First-principles data

r²SCAN run on Ba₃Ga₈Sn₃ (C2/m) finished: Ba 5p orbital occupancy per atom = 5.9, occupied Ba 5p band center relative to the Fermi level = -13.88 eV, Ga 4s orbital occupancy per atom = 1.3, occupied Ga 4s band center relative to the Fermi level = -5.91 eV, Ga 4p orbital occupancy per atom = 2.1, occupied Ga 4p band center relative to the Fermi level = -3.22 eV